Computed values

DFT-LDA gives the (010) surface of Ca2FeReO6 in P21/c (11.1 Å film) (remark: doubtful) an IP of 4.4 eV.